DFT results

DFT-r2SCAN gives a self-localized hole in AgK2O9Sb3 (Pn-3) a trapping energy of 0.88 eV, a level above valence band of 1.86 eV and a distortion energy of 0.98 eV.
r2SCAN+rVV10 gives a self-localized hole in C6H6AgNO3S (P2_1/c) a trapping energy of 0.26 eV, a level above valence band of 0.75 eV and a distortion energy of 0.49 eV.